Simulation summary

Q: What does r2SCAN with HSE06 band edges give for Fe_Y in YAG (Y3Al5O12)?
A: The acceptor ionization energy (0/−) is 3.54 eV, the (0/−) defect level below the bottom of the conduction band is 2.71 eV, the (−/2−) defect level above the top of the valence band is 5.96 eV and the (−/2−) defect level below the bottom of the conduction band is 0.30 eV.

Task: estimate the r2SCAN+rVV10 with HSE06 band edges result for orthorhombic FeSe2(001)/rhombohedral RbNdS2(10-14) (remark: 4f levels left out).
Answer: valence band lineup (film measured from the substrate) 0.39 eV and conduction band lineup (film measured from the substrate) -1.13 eV

Task: estimate the r²SCAN result for cubic Ba4Ir6O19 (I23).
Answer: electric field gradient V_zz at Ba 0.66 ×10²¹ V/m², η_Q(Ba) 0.25, magnitude of C_Q(Ba) 3.75 MHz, maximum barium nuclear quadrupole resonance (NQR) frequency 1.89 MHz, electric field gradient V_zz at Ir -21.5 ×10²¹ V/m² and η_Q(Ir) 0.41

Q: What does r2SCAN + spin-orbit coupling give for cubic ScCoCuAl (F-43m)?
A: The magnetocrystalline anisotropy energy per unit volume is -0.084 MJ/m³ and the E_MAE is -0.030 meV per magnetic atom.

Task: estimate the HSE06 + spin-orbit coupling result for C14 HfAl2 (P63/mmc).
Answer: Seebeck tensor component S_aa at 300 K without doping -18 μV K⁻¹, Seebeck tensor component S_aa at 600 K without doping -3 μV K⁻¹, Seebeck tensor component S_aa at 900 K without doping -1 μV K⁻¹, undoped c-axis Seebeck coefficient at 600 K -1 μV K⁻¹ and undoped c-axis Seebeck coefficient at 900 K -6 μV K⁻¹

Task: estimate the r2SCAN + spin-orbit coupling result for tetragonal Mn3GeC (I4/mcm).
Answer: germanium orbital moment m_orb for S ∥ c 0.003 μ_B and germanium orbital moment m_orb for S ∥ a -0.001 μ_B

Task: estimate the r2SCAN + spin-orbit coupling result for V8Cr2Mn (C2/m).
Answer: magnetocrystalline anisotropy energy per unit volume 0.0026 MJ/m³ and E_MAE 0.0003 meV per magnetic atom

Q: What does r²SCAN give for Ti6Pd5Au (Cmmm)?
A: The electric field gradient V_zz at Au is -12.8 ×10²¹ V/m², the η_Q(Au) is 0.02, the magnitude of C_Q(Au) is 169 MHz and the maximum gold nuclear quadrupole resonance (NQR) frequency is 84.4 MHz.